First-principles data

Within AM05, NaLa2CsTe4 (P2/m) is found to have a V/N of 39.6 Å³/atom.
Ge2As2S5 (P-3m1) was studied in r²SCAN+rVV10, where its lowest Γ-point phonon frequency excluding acoustic modes (imaginary reported as negative) equals -104.0 cm^-1.
Al2InGaTe2SeS (Cm) was studied in PET-OMat-S+D3(BJ) (machine-learned potential), where its G_Hill equals 13.87 GPa, its aggregate Young's modulus Y (VRH) equals 35.48 GPa, its highest phonon frequency at q = 0 for the cell used in the calculation equals 372.1 cm^-1, its ΔE_mix vs. Cm In3GaTe2SeS and Cm Al3GaTe2SeS equals -8.824 meV atom⁻¹ and its Poisson's ratio ν_H in the Hill approximation equals 0.279.
Within DFT-r2SCAN, RuIr3 (Cmmm) is found to have a λ_e-ph of 0.466 and a conduction-electron mean free path at room temperature of 7.372 nm.